Crystal  System  Functional  Remark  Result
low-cristobalite SiO$_2$(101) (NH$_2$ coverage: 4.9 nm⁻²)  band of the Si-N stretch of NH2 bonded to Si (mixed with the motion of the slab's own bonds; one mode per cell) at the reacting site before the step N-H* + SiMe3(NMe2) → N-SiMe3* + HNMe2, 1.6 nm² cell  DFT (PBEsol)  not checked against measurements; one of several forms of this termination  IR band intensity per simulation cell (electric field along the surface normal) 44 km/mol
otherwise H-covered Si(110)  band of the Si-Si stretch of SiH2 bonded to two Si (mixed with the Si-Si stretch of SiH3 bonded to Si; motion of the slab's own bonds; one mode per cell) at the reacting site after the step Si2H6(g) → Si2H5* + H* (at two bonded surface atoms (bare Si and bare Si)), 1.3 nm² cell  DFT (PBEsol)  not checked against measurements; the product may have lower forms; rough, from few k-points  per-cell infrared absorption intensity summed over x and y in the surface plane 11 km/mol
H-covered Ge(001)-2×1, with its top layer of Si  band of the bend of SiH bonded to two Ge (the higher in wavenumber of 2 such; one mode per cell) at the reacting site after the step H* + H* → H2(g) (with both atoms from the first of two neighbouring top atoms that aren't dimerised (SiH-H and SiH-H); each site atom also has an outer H), 2.6 nm² cell  DFT (PBEsol)  not checked against measurements; the product may have lower forms  IR band intensity per simulation cell (electric field along the surface normal) 0.0 km/mol
TiN(111), with a full layer of NH in the places of the next N  band of the bend of NH bonded to three Ti (mixed with the skeletal bend at NH bonded to three Ti; the 3rd highest in wavenumber of 3 such; 17 modes per cell), 0.9 nm² cell  r2SCAN+rVV10  not checked against measurements; an idealized termination  IR band intensity per simulation cell (electric field along the surface normal) 0.1 km/mol
β-Si$_3$N$_4$(0001) covered with NH$_2$ (6.0 nm⁻²) and NH (6.0 nm⁻²)  band of the scissor of NH2 bonded to Si (3 modes per cell) at the reacting site before the step N-H* + Si(nPr)Cl3 → N-Si(nPr)Cl2* + HCl, 1.5 nm² cell  rev-vdW-DF2  not checked against measurements  IR band intensity per simulation cell (electric field along the surface normal) 83 km/mol
(0001) facet of hexagonal wurtzite ZnO hydroxylated to 5.6 bridging OH sites per nm²  band of the bend of OH bonded to three Zn (the higher in wavenumber of 2 such; one mode per cell) at the reacting site after the step O-H* + SiMe3(NMe2) → O-SiMe3* + HNMe2, 1.1 nm² cell  r2SCAN+rVV10  not checked against measurements; the slab has an unscreened polarization field; the product may have lower forms  IR band intensity per simulation cell (electric field along the surface normal) 0.5 km/mol
OH-terminated monoclinic ZrO$_2$($\bar{1}$11) (4.5 bridging OH nm⁻²)  band of the Si-O stretch of O bonded to Si and two Zr (mixed with the skeletal bend at Si bonded to three C and O; one mode per cell) at the reacting site after the step O-H* + SiMe3(NMe2) → O-SiMe3* + HNMe2, 1.3 nm² cell  r2SCAN+rVV10  not checked against measurements; the product may have lower forms  IR band intensity per simulation cell (electric field along the surface normal) 210 km/mol
AlN(0001), with NH2 on three in four of the top Al atoms and NH3 on the rest  band of the antisymmetric deformation of NH3 bonded to Al (mixed with the scissor of NH2 bonded to Al; 7 modes per cell), 1.0 nm² cell  r2SCAN+rVV10  not checked against measurements; the slab has an unscreened polarization field  IR band intensity per simulation cell (electric field along the surface normal) 29 km/mol
clean Si0.75Ge0.25(001)-2×1  band of the bend of SiH bonded to Ge and two Si (2 modes per cell) at the reacting site after the step SiH2Cl2(g) → SiHCl2* + H* (at the two atoms of one dimer (bare Si and bare Si)), 2.4 nm² cell  DFT (PBEsol)  not checked against measurements; the product may have lower forms  IR band intensity per simulation cell (electric field along the surface normal) 0.6 km/mol
amorphous HfO$_2$ with 6.7 OH/nm²  band of the bend of OH bonded to two Hf (the 2nd highest in wavenumber of 5 such; 2 modes per cell), 1.2 nm² cell  r2SCAN+rVV10  not checked against measurements; one small patch, and a learned potential made the glass  IR band intensity per simulation cell (electric field along the surface normal) 15 km/mol
surface-hydroxylated α-Al$_2$O$_3$(0001) with bridge-bonded OH at an areal density of 15.3 nm⁻²  band of the bend of OH bonded to two Al (the 3rd highest in wavenumber of 3 such; one mode per cell) at the reacting site before the step O-H* + MoCl5 → O-MoCl4* + HCl, 1.4 nm² cell  rev-vdW-DF2  not checked against measurements; less sure, as it couples to atoms that were held  IR band intensity per simulation cell (electric field along the surface normal) 4.1 km/mol
clean Ru(0001)  band of the Ru-S stretch of S bonded to C and three Ru (the lower in wavenumber of 2 such; one mode per cell) at the reacting site after the step EtSH → SEt* + H* (EtSH dissociates at a bond to H), 1.0 nm² cell  rev-vdW-DF2  not checked against measurements; the product may have lower forms  IR band intensity per simulation cell (electric field along the surface normal) 0.1 km/mol
fluorinated anatase TiO2(101), with 5.2 terminal F and 5.2 bridging F per nm²  band of the Ti-F stretch of F bonded to Ti (one mode per cell), 1.2 nm² cell  r2SCAN+rVV10  not checked against measurements; noisy force constants  IR band intensity per simulation cell (electric field along the surface normal) 450 km/mol